Calculated properties

Be dopant on the Al sublattice at the (10-10)-plane 180° domain wall in wurtzite AlN, the zigzag inversion boundary IDB*, charge -1, one defect per 93 Å² of wall, wall moving held flat / r²SCAN+rVV10 (remark: not checked against measurements; uncorrected for its images' field, which can attract the wall) / barrier for the wall to step through the defect (easier direction): 2.770 eV / barrier for the wall to step through the defect (harder direction): 2.966 eV / highest overall climb for the wall to pass the defect (easier direction): 3.268 eV / highest overall climb for the wall to pass the defect (harder direction): 3.268 eV